formula; symmetry; case; theory; remark; result; measured
beta-brass (CuZn); #221; -2.4% biaxial strain parallel to (110); DFT-PBEsol; -; "DOS within ~0.2 eV of EF 0.240 states/eV per atom; average electron speed at the Fermi level 13.11 10⁵ m/s; energy relative to the unstrained structure 12.02 meV atom⁻¹; average of the two in-plane principal stresses (tension taken as positive) -7.132 GPa"; -
CdSnO2; #99; -; HSE06@PBE; -; theoretical bandgap 1.1 eV; -
Li2GeWO6; R-3; +3.6% biaxial strain in the (10-10) plane, other dimensions held; DFT (LDA); -; "energy relative to the unstrained structure 31.27 meV atom⁻¹; average of the two in-plane principal stresses (tension taken as positive) 13.68 GPa"; -
LaYS3; P3m1; -; DFT-PBE; -; "harmonic mean of the directional hole effective masses 0.448 m0; G_VRH 13.14 GPa; Young's modulus (Voigt–Reuss–Hill average) 36.80 GPa; C11 92.91 GPa; C12 64.74 GPa"; -
MnCoPtNi; #47; -; vdW-DF-C09; doubtful: it includes the strain energy of another functional's geometry; enthalpy of formation -0.1 eV atom⁻¹; -
KNaBeF4; P63; -; DFT-r2SCAN; -; enthalpy of formation -3.3 eV atom⁻¹; -
Mn3HgTe4; P-43m; at 2 GPa; DFT-PBEsol; doubtful; "DOS within ~0.2 eV of EF 0.401 states/eV per atom; spin polarization P close to the Fermi level -38.16 %"; -
NiAs-type MoN; -; -; PET-MAD-S 1.6 (machine-learned potential); -; enthalpy of formation -0.5 eV atom⁻¹; MoN (phase not stated): formation enthalpy -70 kJ/mol, or -0.363 eV/atom
FePtNi6; #25; -; DFT-PBE; -; net magnetization 0.9 μ_B/atom; -
Fe5Ni3Pt2; #166; -; EAM (force field); without LO-TO splitting; top zone-centre optical mode 285 cm-1; -
In2PAs; #160; -2.4% biaxial strain parallel to (0001); GFN1-xTB (tight binding); -; "energy relative to the unstrained structure 9.992 meV atom⁻¹; average of the two in-plane principal stresses (tension taken as positive) -2.476 GPa"; -
Pb6S5Se; C2/m; -1.5% biaxial strain in the (100) plane; DFT-PBE; doubtful: the gap is so narrow that the bands may be crossed or inverted; theoretical minimum vertical band gap 0.125 eV; -